Formula & Case & Functional & Remark & ΔE_mix vs. isostructural 2D GaAlTe2 and 2D InAlTe2 [meV/atom] \\
\hline
InGa2Al3Te6 & ultrathin sheet & revPBE & doubtful: it includes the strain energy of another functional's geometry & -0.837 \\